Calculated properties

We ran vdW-DF3-opt2 on CuS₂Sc [P3m1] and found that its D_calc is 3.99 g/cm³ and its signed distance to the hull of all other phases (positive above) is -30 meV/atom.

We ran r2SCAN on CoFeGeMn [F-43m] and found that its D_calc is 8.82 g/cm³, its signed distance to the hull of all other phases (positive above) is 128 meV/atom, its cohesive energy Ec is 4.20 eV per atom and its D(EF) is 0.48 per eV per atom.

We ran r2SCAN+rVV10 on Ba₄S₉Sb₂ [I-4] and found that its formation energy is -1.4 eV per atom.

When Ag₃KTe₂ [C2/m] is calculated with HSEsol, the calculated smallest valence-to-conduction band separation at the same k-point is 0.94 eV, the D_calc is 6.29 g/cm³ and the signed distance to the hull of all other phases (positive above) is -21 meV/atom.